At the ωB97M-V/C-PCM//B3LYP-D4 with no outer waters level, the aqueous half-reaction [VO2(OH)2]⁻ + H2O + H⁺ + e⁻ ⇌ [VO(OH)3(H2O)]⁻ (remark: the same calculation in ωB97M-V/SMD missed its lab check) shows a standard reduction potential vs SHE of 0.22 V.
At the r²SCAN-D4/SMD//B3LYP-D4 with 12 explicit outer waters level, the 2H⁺/2e⁻ reduction of [PtCl₃(OH)₂(H₂O)]⁻ to [PtCl₃(H₂O)]⁻ and 2 H₂O in water (remark: the method's mean absolute error on like measurements is 0.30 V; a species may have a lower form) shows a standard reduction potential vs SHE of 0.92 V.
According to PBE0-D3(BJ)/SMD//B3LYP-D4 with no outer waters and a literature proton hydration energy, the aqueous half-reaction [Fe(NH2OH)(H2O)5]³⁺ + e⁻ ⇌ [Fe(NH2OH)(H2O)5]²⁺ (ligand, in any protonation state: hydroxylamine) (remark: the same calculation in ωB97M-V/SMD missed its lab check; the method's mean absolute error on like measurements is 0.38 V) has a standard reduction potential vs SHE of 1.26 V.
At the PBE0-D3(BJ)/SMD//B3LYP-D4 with no outer waters level, the aqueous half-reaction [WO2Cl2(H2O)2] + H⁺ + e⁻ ⇌ [WOCl2(OH)(H2O)2] (remark: the same calculation in ωB97M-V/SMD missed its lab check; the method's mean absolute error on like measurements is 0.38 V) shows a standard reduction potential vs SHE of -0.06 V.
According to r²SCAN-D4/SMD//B3LYP-D4 with no outer waters and a literature proton hydration energy, the aqueous half-reaction [Fe(C2H9N2)(OH)(H2O)4]³⁺ + e⁻ ⇌ [Fe(C2H8N2)(H2O)4]²⁺ + H2O (ligand, in any protonation state: ethylenediamine) (remark: the same calculation in ωB97M-V/SMD missed its lab check; the method's mean absolute error on like measurements is 0.26 V) has a standard reduction potential vs SHE of 0.58 V.
At the PBE0-D3(BJ)/SMD//B3LYP-D4 with no outer waters and a literature proton hydration energy level, the aqueous half-reaction [Co(NH3)6]³⁺ + e⁻ ⇌ [Co(NH3)6]²⁺ (remark: the same calculation in ωB97M-V/SMD missed its lab check; the method's mean absolute error on like measurements is 0.38 V) shows a standard reduction potential vs SHE of 0.50 V.
According to PBE0-D3(BJ)/SMD//B3LYP-D4 with no outer waters and a literature proton hydration energy, the aqueous half-reaction [MoO3F2(H2O)]²⁻ + e⁻ ⇌ [MoO2F2(OH)2]³⁻ (remark: the same calculation in ωB97M-V/SMD missed its lab check; the method's mean absolute error on like measurements is 0.38 V) has a standard reduction potential vs SHE of -1.61 V.
According to ωB97M-V/SMD//B3LYP-D4 with no outer waters, the aqueous half-reaction [RuOF3(OH)(H2O)] + 2 H⁺ + 2 e⁻ ⇌ [RuF3(OH)(H2O)2] (remark: this method missed its lab check; the method's mean absolute error on like measurements is 0.49 V) has a standard reduction potential vs SHE of 1.79 V.
According to ωB97M-V/C-PCM//B3LYP-D4 with no outer waters and a literature proton hydration energy, the aqueous half-reaction [Pt(OH)4(H2O)2] + 2 e⁻ ⇌ [Pt(OH)4]²⁻ + 2 H2O (remark: the same calculation in ωB97M-V/SMD missed its lab check) has a standard reduction potential vs SHE of 0.35 V.
According to ωB97M-V/SMD//B3LYP-D4 with 12 explicit outer waters, the aqueous half-reaction [Ru(C4H4O6)(H2O)4]⁺ + e⁻ ⇌ [Ru(C4H4O6)(H2O)3] + H2O (ligand, in any protonation state: L-tartrate) (remark: the method's mean absolute error on like measurements is 0.19 V; a structure keeps a stray imaginary mode) has a standard reduction potential vs SHE of -0.01 V.
According to ωB97M-V/SMD//B3LYP-D4 with 12 explicit outer waters plus a DLPNO-CCSD(T) correction found without them, the aqueous half-reaction [Au(OH)(H2O)3]²⁺ + 2 e⁻ ⇌ [Au(OH)(H2O)] + 2 H2O (remark: the method's mean absolute error on like measurements is 0.09 V) has a standard reduction potential vs SHE of 1.27 V.
At the ωB97M-V/C-PCM//B3LYP-D4 with no outer waters and a literature proton hydration energy level, the aqueous half-reaction [Ir(NH3)3(H2O)3]⁴⁺ + e⁻ ⇌ [Ir(NH3)3(H2O)3]³⁺ (remark: the same calculation in ωB97M-V/SMD missed its lab check) shows a standard reduction potential vs SHE of 3.93 V.
According to r²SCAN-D4/SMD//B3LYP-D4 with 12 explicit outer waters, the aqueous half-reaction [MnF(H2O)5]²⁺ + e⁻ ⇌ [MnF(H2O)5]⁺ (remark: the method's mean absolute error on like measurements is 0.30 V) has a standard reduction potential vs SHE of 0.80 V.
At the ωB97M-V/SMD//B3LYP-D4 with no outer waters and a literature proton hydration energy level, the aqueous half-reaction [CeF4(H2O)4] + e⁻ ⇌ [CeF4(H2O)2]⁻ + 2 H2O (remark: this method missed its lab check; the method's mean absolute error on like measurements is 0.49 V) shows a standard reduction potential vs SHE of 0.70 V.
According to ωB97M-V/SMD//B3LYP-D4 with 12 explicit outer waters, the aqueous half-reaction [Cu(NCS)(H2O)5]⁺ + e⁻ ⇌ [Cu(NCS)(H2O)3] + 2 H2O (ligand, in any protonation state: thiocyanate) (remark: the method's mean absolute error on like measurements is 0.19 V) has a standard reduction potential vs SHE of 0.31 V.
According to ωB97M-V/C-PCM//B3LYP-D4 with no outer waters, the aqueous half-reaction [MoCl2(OH)3(H2O)]⁻ + H⁺ + e⁻ ⇌ [MoCl2(OH)2(H2O)2]⁻ (remark: the same calculation in ωB97M-V/SMD missed its lab check) has a standard reduction potential vs SHE of -0.37 V.
According to r²SCAN-D4/SMD//B3LYP-D4 with 12 explicit outer waters, the aqueous half-reaction [TiO(OH)3]⁻ + 2 H2O + H⁺ + e⁻ ⇌ [Ti(OH)4(H2O)2]⁻ (remark: the method's mean absolute error on like measurements is 0.30 V) has a standard reduction potential vs SHE of -1.00 V.
At the ωB97M-V/C-PCM//B3LYP-D4 with no outer waters and a literature proton hydration energy level, the aqueous half-reaction [Mn(NH3)2(H2O)4]³⁺ + e⁻ ⇌ [Mn(NH3)2(H2O)4]²⁺ (remark: the same calculation in ωB97M-V/SMD missed its lab check) shows a standard reduction potential vs SHE of 2.41 V.
At the PBE0-D3(BJ)/SMD//B3LYP-D4 with no outer waters level, the aqueous half-reaction [Ge(OH)4] + 2 H⁺ + 2 e⁻ ⇌ [Ge(OH)2(H2O)] + H2O (remark: the same calculation in ωB97M-V/SMD missed its lab check; the method's mean absolute error on like measurements is 0.38 V) shows a standard reduction potential vs SHE of -0.30 V.
According to ωB97M-V/C-PCM//B3LYP-D4 with no outer waters and a literature proton hydration energy, the aqueous half-reaction [Ru(HO2)2(H2O)4]²⁺ + e⁻ ⇌ [Ru(HO2)2(H2O)4]⁺ (ligand, in any protonation state: peroxide) (remark: the same calculation in ωB97M-V/SMD missed its lab check) has a standard reduction potential vs SHE of 1.87 V.
At the r²SCAN-D4/SMD//B3LYP-D4 with 12 explicit outer waters level, the aqueous half-reaction [SnCl4(OH)2]²⁻ + 2 H⁺ + 2 e⁻ ⇌ [SnCl4]²⁻ + 2 H2O (remark: the method's mean absolute error on like measurements is 0.30 V; a species may have a lower form) shows a standard reduction potential vs SHE of 0.19 V.
At the DLPNO-CCSD(T)/CBS//B3LYP-D4 plus ωB97M-V/SMD solvation with no outer waters level, the aqueous half-reaction [SeO3(OH)]⁻ + 2 H⁺ + 2 e⁻ ⇌ [SeO2(OH)]⁻ + H2O (remark: the same calculation in ωB97M-V/SMD missed its lab check; the method's mean absolute error on like measurements is 0.29 V) shows a standard reduction potential vs SHE of 1.01 V.
According to r²SCAN-D4/SMD//B3LYP-D4 with no outer waters and a literature proton hydration energy, the aqueous half-reaction [CeCl(H2O)7]³⁺ + e⁻ ⇌ [CeCl(H2O)7]²⁺ (remark: the same calculation in ωB97M-V/SMD missed its lab check; the method's mean absolute error on like measurements is 0.26 V; Ce's f orbital was held fixed, which can move it by several kJ/mol) has a standard reduction potential vs SHE of 1.51 V.
At the PBE0-D3(BJ)/SMD//B3LYP-D4 with no outer waters level, the aqueous half-reaction [CrO3F]⁻ + 2 H2O + 3 H⁺ + 3 e⁻ ⇌ [CrF(OH)3(H2O)2]⁻ (remark: the same calculation in ωB97M-V/SMD missed its lab check; the method's mean absolute error on like measurements is 0.38 V) shows a standard reduction potential vs SHE of 0.96 V.